DFT results

Crystal  Space group  System  Functional  Remark  Result
Mg at the Σ7 (321)[-111] symmetric tilt grain boundary in bcc Mo  -  one solute atom per 0.93 nm²  DFT (r2SCAN)  only its sign was checked against measurements  Rice-Wang change in work of separation per solute atom, solute left in its as-cleaved position (negative if embrittling) -0.65 eV; change in ideal work of separation per area, solute remaining where cleavage leaves it -0.11 J/m²
MoF6 on non-crystalline Si3N4 with surface densities of 4.3 NH2 and 4.3 NH per nm²  -  adsorbed without dissociation, 0.86/nm²  rev-vdW-DF2//r2SCAN+rVV10  not checked against measurements; the gap nearly closes, so it's sensitive to the cell and method; one small patch, and a learned potential made the glass; the surface is metastable, as it has a lower form; at best metastable, as a reacted form is lower in r2SCAN+rVV10  E_ads (negative for stable adsorption) -0.95 eV
hexagonal Ni6MgGe6  P6/mmm, #191  r2SCAN-relaxed structure  DFT (r2SCAN)  -  ballistic-limit conductance per cross-sectional area, current crossing the (0001) plane 0.786 ×10¹⁵ S/m²; ballistic-limit conductance per cross-sectional area, current crossing the (10-10) plane 0.441 ×10¹⁵ S/m²; ballistic-limit conductance per cross-sectional area, current crossing the (11-20) plane 0.441 ×10¹⁵ S/m²; ballistic-limit conductance per cross-sectional area, current crossing the (10-11) plane 0.547 ×10¹⁵ S/m²
gaseous TaO2I  -  name: iododioxotantalum  ωB97X-D3(BJ)  -  net atomic charge of tantalum in the Hirshfeld scheme 0.90 e; Hirshfeld net atomic charge on each oxygen -0.40 e; net atomic charge of iodine in the Hirshfeld scheme -0.10 e
amorphous In-Ga-Zn oxide (In:Ga:Zn = 3:1:2)  -  Zn atom (bonded to 4 O; to 5 O without the defect; 3.80 Å from the defect) at interstitial H (charge -1; as H on metal; nearest metals Zn at 1.7 Å, Ga at 1.8 Å, In at 2.6 Å, Ga at 3.2 Å and Zn at 3.2 Å)  HSE06 on r2SCAN geometries  such values missed their lab check; a learned potential made the glass; usually not the lowest form at this charge  ⁶⁷Zn quadrupolar coupling constant C_Q -19.9 MHz
breaking of the Si-Ge bond in a cluster model of SiGe, Si(OH)3-GeH3, on reaction with HF in the aqueous phase  -  3 additional explicit water molecules, 1 M etchant, associative mechanism  r2SCAN-D4/SMD//B3LYP-D4  this method missed its lab check; the change with temperature is unreliable; ωB97M-V's barriers for Ge and SiGe are far above those from measured etch rates  common logarithm of the transition-state theory (TST) rate per bond per second in 1 molar etchant at 80 °C 4.3
a-InGaZnO4 (cooling rate 270 K/ps)  -  nearest metal to an H on metal at an O vacancy holding one H (charge +1)  DFT (r2SCAN)  such values missed their lab check; a learned potential made the glass; some sites include a lasting rearrangement of the glass  largest absolute ⁷¹Ga NQCC (C_Q) across 14 sites where that atom is Ga 29.2 MHz; standard deviation (1σ) of the magnitude of the ⁷¹Ga quadrupolar coupling constant C_Q over 14 sites where that atom is Ga 7.6 MHz; size of the quadrupole coupling C_Q of ⁷¹Ga (mean over the 9 sites where it's bonded to 3 O and 1 H) 17.9 MHz; size of the quadrupole coupling C_Q of ⁷¹Ga (mean over the 4 sites where it's bonded to 4 O and 1 H) 13.8 MHz
HfO2 (Pca2₁) doped with Si at 6.25% of the cation sublattice  -  (111) film, biaxial strain ε = -1%, one quasi-random cation arrangement in a Hf30Si2O64 cell  r2SCAN+rVV10  -  ρ 10.201 g/cm3; effective frequency of the polar phonons 297 1/cm
pair of neutral Be and Hg atoms in vacuum  -  lowest electronic state found, positive when Hg carries the partial positive charge  scalar-relativistic r2SCAN  -  μ at 1 Å separation 0.17 D; μ at 1.1 Å separation 0.46 D; μ at 1.2 Å separation 0.66 D; μ at 1.3 Å separation 0.79 D; μ at 1.4 Å separation 0.88 D; μ at 1.5 Å separation 0.93 D
F-terminated m-HfO2(-111) (18.3 F nm⁻²)  -  O atom (bonded to Ru, and to Hf of the surface) of intact adsorbed RuO4, adsorbate coverage of 0.76 per nm²  PBEsol ΔSCF on r2SCAN+rVV10 geometries  its lab check passed, but had no case like this; the surface is metastable, as it has a lower form; a bond of the surface opens; less sure, as electrons probably drifted into a level that the hole pulls down  binding energy E_b of the oxygen 1s level with respect to the vacuum level of the surface without adsorbates (calibrated to one measured line) 539.09 eV; O 1s chemical shift referenced to the substrate's own O 1s line 1.26 eV
polar o-phase (Pca21) Hf0.5Zr0.5O2 (111) film with 3 layers of metal ions and vacuum on both sides  -  P_s along c, interleaved Hf and Zr atomic layers, nothing adsorbed  r2SCAN+rVV10  not checked against measurements  ECN of cation layer 1 from the P+ surface 5.5; ECN of cation layer 2 from the P+ surface 6.7; ECN of cation layer 3 from the P+ surface 5.7
pair of neutral Be and F atoms in vacuum  -  lowest state found, impact parameter b = 0, vs. E_cm  scalar-relativistic r2SCAN  not checked against measurements  minimum interatomic separation R_min in a collision at 1000 eV 0.1893 Å; minimum interatomic separation R_min in a collision at 3000 eV 0.0983 Å
amorphous In-Ga-Zn oxide (In:Ga:Zn = 2:1:1)  -  In atom (bonded to 5 O; 2.65 Å from the defect) at interstitial H (charge +1; as a hydroxyl; nearest metals In at 2.6 Å, In at 2.7 Å, In at 2.7 Å, Zn at 2.8 Å and Ga at 3.2 Å)  HSE06 on r2SCAN geometries  such values missed their lab check, which had only other elements; a learned potential made the glass  C_Q(¹¹⁵In) -109 MHz
polar o-phase (Pca21) ZrO2 (101) film with 6 layers of metal ions and vacuum on both sides  -  polarized along c, with F⁻ adsorbates on the positive surface and fluorine substituted for oxygen on the negative, each at a coverage of 1 per 37 Å²  HSE06 on r2SCAN+rVV10 geometries  not checked against measurements; the k-mesh can miss a band edge  IP of the P+ surface 7.45 eV; ionisation potential at the negatively polarised face 8.25 eV; electron affinity χ of the positively poled surface 2.26 eV; depth of the conduction band minimum below the vacuum level of the negative polar face 3.06 eV; theoretical bandgap energy (counting any surface states) 5.19 eV
gas-phase bond fission of SiCl(NCO) yielding Si(NCO) + Cl  -  -  ωB97M-V//ωB97X-D3(BJ)  not checked against measurements  bond dissociation energy D_0 4.53 eV
scission of chemisorbed SiN into N and Si adatoms on Si-terminated NbSi2(10-12)  -  -  harmonic transition-state theory on rev-vdW-DF2  this method missed its lab check on barriers; the surface itself rearranges  log10 of the reverse reaction rate per site in s⁻¹ at unit coverages and 300 °C 7.3